First-principles data

Calculations on InMe3 adsorbed on α-quartz SiO2(10-10) with 7.6 vicinal silanols per nm² (not dissociated, surface concentration 0.76E14 cm-2) with r2SCAN+rVV10 (remark: this method missed its lab check) yield an adsorption energy E_ads (negative = exothermic) of -0.80 eV. With RPBE//rev-vdW-DF2, we obtain for Al(CH3)3(ads) on Cl-precovered Mo(321) with an Cl areal density of 7.2 × 10^14 cm⁻² (A = 1.11 nm²) (remark: the same calculation in rev-vdW-DF2 missed its lab check on clean surfaces; an adsorbed state may be short-lived) an E_ads (negative if bound) of 1.44 eV and an E_ads − E_ads(clean surface), positive if weaker of 2.73 eV. Calculations on Cr(CO)6 on clean monoclinic HfO2(-111) (not dissociated, surface concentration 0.76E14 cm-2) with r2SCAN+rVV10 (remark: not checked against measurements) yield an adsorption energy E_ads (negative = exothermic) of -1.58 eV. With rev-vdW-DF2, we obtain for Ni(iPr-amd)2 adsorbed on Ni/Si-terminated NiSi(111) precovered with 7.8 Ni per nm² (1.54 nm² cell, iPr-amd: N,N'-diisopropylacetamidinate) (remark: this method missed its lab check on clean surfaces; the surface itself rearranges; close to its periodic image, so may depend on the cell's size) an E_ads (negative if bound) of -4.28 eV. With RPBE//rev-vdW-DF2, we obtain for CoCp(CO)2 adsorbed on Si-terminated CoSi2(111) precovered with 5.4 CH3 per nm² (A = 1.49 nm²) (remark: the same calculation in rev-vdW-DF2 missed its lab check on clean surfaces; the surface itself rearranges) an E_ads (negative if bound) of 0.86 eV and an E_ads − E_ads(clean surface), positive if weaker of 0.81 eV. Calculations on HCl adsorbed on Ru/Si-terminated CsCl-type RuSi(110) precovered with 6.2 P per nm² (A = 0.97 nm²) with r2SCAN+rVV10//rev-vdW-DF2 (remark: the same calculation in rev-vdW-DF2 missed its lab check on clean surfaces) yield an E_ads (negative if bound) of -0.29 eV. With rev-vdW-DF2, we obtain for ScCl3 on Al/Sc-terminated Al3Sc(111) with 8.6 preadsorbed CH3 per nm² (A = 1.16 nm²) (remark: this method missed its lab check on clean surfaces; the layer rearranges into a higher form than its reference, and a lower one may exist) an E_ads (negative if bound) of -1.41 eV. Calculations on aniline adsorbed on AlN(0001), with OH on three in four of the top Al atoms and H2O on the rest (not dissociated, surface concentration 1.00E14 cm-2) with ωB97M-V//r2SCAN+rVV10 (remark: not checked against measurements; the slab has an unscreened polarization field; the surface is metastable, as it has a lower form) yield an adsorption energy E_ads (negative = exothermic) of -0.68 eV.